formula, space group, system, functional, cell volume per atom [Å3/atom]
NbTaN, "Cm, no. 8", +1.6% biaxial strain in the (001) plane, MACE-MPA-0 (machine-learned potential), 13.9
Pb2ZrTiO6, Pmm2, started as Pm, PBEsol, 13.6